Simulation summary

Compound, Space group, System, Theory, Result, lab value
WO3, P31m, no spin, r2SCAN, mass density 6.36 g/cc; crystal binding energy relative to isolated atoms 6.42 eV atom⁻¹, "WO3 (P21/c): density 7.16 g/cm³, cohesive energy 2439.8 kJ/mol (standard enthalpy of atomisation at 298 K)"
VMoH4, "P4/mmm, no. 123", -, r2SCAN, mass density 6.11 g/cc; signed distance to the hull of all other phases (positive above) 21 meV per atom; crystal binding energy relative to isolated atoms 3.39 eV atom⁻¹; Fermi-level density of states 0.40 per eV per atom, -
In2Ga3O6N, "P3m1, no. 156", -, r2SCAN, mass density 6.60 g/cc; signed distance to the hull of all other phases (positive above) 14 meV per atom; crystal binding energy relative to isolated atoms 4.67 eV atom⁻¹, -
WBe2, "Fd-3m, no. 227", -, r2SCAN, mass density 10.77 g/cc; signed distance to the hull of all other phases (positive above) -101 meV per atom; crystal binding energy relative to isolated atoms 5.51 eV atom⁻¹; Fermi-level density of states 0.10 per eV per atom, WBe2 (P63/mmc): density 10.744 g/cm³ (X-ray density)
LiGa2, "P6222, no. 180", -, r2SCAN, mass density 5.02 g/cc; signed distance to the hull of all other phases (positive above) 133 meV per atom; crystal binding energy relative to isolated atoms 2.58 eV atom⁻¹; Fermi-level density of states 0.29 per eV per atom, -
Li4MoO5, "Cc, no. 9", -, r²SCAN+U, mass density 3.86 g/cc; signed distance to the hull of all other phases (positive above) 25 meV per atom, -
GdYO3, "R-3, no. 148", -, r2SCAN, mass density 6.54 g/cc; crystal binding energy relative to isolated atoms 7.08 eV atom⁻¹, -
Rb3KBa2Cu2, P3, -, r2SCAN, mass density 2.28 g/cc; signed distance to the hull of all other phases (positive above) 14 meV per atom; crystal binding energy relative to isolated atoms 1.88 eV atom⁻¹; Fermi-level density of states 0.78 per eV per atom, -
MgGa2SnN4, "I-42m, no. 121", -, r2SCAN, mass density 5.58 g/cc; signed distance to the hull of all other phases (positive above) 43 meV per atom; crystal binding energy relative to isolated atoms 4.24 eV atom⁻¹, -
Ca2SnSiO4Br2, "P-1, no. 2", -, r²SCAN+rVV10, mass density 3.75 g/cc; signed distance to the hull of all other phases (positive above) 25 meV per atom; crystal binding energy relative to isolated atoms 5.33 eV atom⁻¹, -
HfW24O50, "P3, no. 143", -, r2SCAN, mass density 10.95 g/cc; signed distance to the hull of all other phases (positive above) 23 meV per atom; crystal binding energy relative to isolated atoms 6.68 eV atom⁻¹, -
TlPF6, "R-3, no. 148", -, r²SCAN+rVV10, mass density 5.29 g/cc; signed distance to the hull of all other phases (positive above) -145 meV per atom; crystal binding energy relative to isolated atoms 4.11 eV atom⁻¹, TlPF6 (phase not stated): density 4.6 g/cm³ (298 K)